Simulation summary

L10 CuNi (P4/mmm), (110) surface, 5.2 Å film
functional: r²SCAN
surface formation energy: 2.2 J/m^2

L10 FeNi (P4/mmm), (110) slab, 5.2 Å thick layer
functional: AM05
remark: doubtful: it includes the strain energy of another functional's geometry
surface formation energy: 3.1 J/m^2

SnSiO4 (Cmmm), neutral O vacancy (next to 1 Si and 2 Sn), under +1% of biaxial strain in the (001) plane ({001} on the underlying tetragonal axes), 24-atom cell, from the pure elements
functional: GGA-PBEsol
E$_{form}$: 3.8 eV

PtGe2 (Pnnm), (010) surface, 9.3 Å film
functional: GGA-PBE
density of states N(E) averaged over approximately E$_{F}$ ± 0.2 eV: 0.600 states/eV per atom

FeCoNi (P3m1), (11$\bar{2}$0) slab, 6.3 Å thick layer
functional: r2SCAN+rVV10
density of states N(E) averaged over approximately E$_{F}$ ± 0.2 eV: 0.856 states/eV per atom
spin polarization around the Fermi energy: -66.40 %
highest spin magnetic moment among all atomic sites: 3.180 μ_B

Ba5SrO6 (C2/m), neutral Ba vacancy (site 1 of 3), 24-atom cell
functional: GGA-PBEsol
calculated widest gap in the density of states around E$_{F}$: 2.627 eV
calculated HOMO-LUMO energy gap ΔE$_{HL}$: 0.000 eV

In2GaN3 (Imm2), neutral Ga vacancy, 30-atom cell, from the pure elements
functional: LDA
remark: doubtful: it includes the strain energy of another functional's geometry
E$_{form}$: 7.8 eV

Sn$_{2}$Si$_{3}$C$_{4}$Ge (P3m1)
functional: PET-OMat-S (machine-learned potential)
heat of formation: 0.5 eV atom⁻¹

LiCaAlF$_{6}$ (P312), (11$\bar{2}$0) slab, 7.5 Å thick layer
functional: PBE0@PBE
IP: 10.7 eV

Hg$_{3}$Zn$_{3}$Te$_{4}$Se$_{2}$ (Cm)
functional: Stillinger-Weber (force field)
cell volume per atom: 29 Å³/atom

Al$_{2}$PAs (P3m1), neutral antisite As on the Al sublattice (next to 1 As and 3 P), 32-atom host supercell, chemical potentials taken from the elemental phases
functional: r²SCAN
remark: doubtful: it includes the strain energy of another functional's geometry
E$_{form}$: 2.7 eV

MoVS$_{2}$Se$_{2}$ (P$\bar{6}$m2), neutral vanadium monovacancy, calculated in a cell of 24 atoms
functional: PBE+D3(BJ)
density of states N(E) averaged over approximately E$_{F}$ ± 0.4 eV: 0.469 states/eV per atom
net μ$_{spin}$ per cell: 0.002 μ_B
highest spin magnetic moment among all atomic sites: 0.001 μ_B

HfZrGeTiO8 (P2)
functional: GGA-PBE
heat of formation: -2.9 eV atom⁻¹

SrEuSi$_{3}$Ge (Imm2)
functional: PET-OMat-S (machine-learned potential)
modulus of rigidity (Hill average): 31.62 GPa
modulus of elasticity (Hill average): 79.18 GPa
maximum zone-centre vibrational frequency of the computational cell: 404.0 1/cm
enthalpy of mixing ΔH$_{mix}$ from the I$\bar{4}$m2 end members SrEuGe$_{4}$ and SrEuSi$_{4}$: 13.37 meV/atom
isotropic Poisson ratio (VRH): 0.252
speed of sound (longitudinal, polycrystalline): 4.441 km s⁻¹

Cd$_{3}$S$_{2}$Se (Imm2), (010) slab, 18.8 Å thick layer
functional: TPSS
IP: 5.8 eV

Ni$_{2}$Cu$_{3}$ (Immm)
functional: EAM (force field)
cell volume per atom: 12 Å³/atom